First-principles data

Task: estimate the DFT-LDA result for C$_{22}$H$_{18}$O$_{2}$ (space group P-1, #2) (at 1 GPa) (remark: doubtful).
Answer: mean electron effective mass 6.70 electron masses

Q: What does SOGGA give for PtCaBa (space group P4/nmm, #129)?
A: The formation energy is -0.5 eV per atom.